{"compound": "ordered W0.5Mo0.5N", "space_group": "Pmm2, #25", "system": "neutral molybdenum vacancy, 32-atom supercell, elemental reference states", "method": "r²SCAN", "remark": "doubtful: it includes the strain energy of another functional's geometry", "formation energy [eV]": -1.51}
{"compound": "L12 CuNi3", "system": "(111) surface, slab thickness = 4.0 Å", "method": "PBE", "remark": "doubtful", "total magnetic moment per atom [μ_B/atom]": 0.41}
{"compound": "BiSbSeTe2", "space_group": "Pm, #6", "system": "freestanding sheet, layer count 2", "method": "LDA", "remark": "doubtful", "ionisation energy [eV]": 5.70}
{"compound": "BiSb3STe2Se3", "space_group": "Cm", "method": "PBE+D3(BJ)", "formation energy [eV per atom]": -0.19}
{"compound": "Cu2ScGaO4", "space_group": "P-3m1", "system": "neutral Ga vacancy, 32-atom cell, from the pure elements", "method": "PW91", "remark": "doubtful: it includes the strain energy of another functional's geometry", "formation energy [eV]": 6.63}
{"compound": "baddeleyite-type titanium dioxide", "space_group": "P2_1/c, #14", "system": "(010) surface, slab thickness = 9.7 Å", "method": "PBEsol", "average nearest-neighbor distance [angstrom]": 1.881, "film thickness measured between the outermost atomic centers [angstrom]": 8.687, "shortest interatomic distance [angstrom]": 1.769}
{"compound": "vysotskite (palladium sulfide)", "space_group": "P4_2/m, #84", "system": "selenium dopant on a sulfur site, site fraction 1/16", "method": "PBE", "remark": "doubtful: it includes the strain energy of another functional's geometry", "substitution energy [eV]": 0.26}
{"compound": "molybdenum disulphide", "system": "freestanding sheet", "method": "r²SCAN", "E_vac − E_CBM [eV]": 4.35}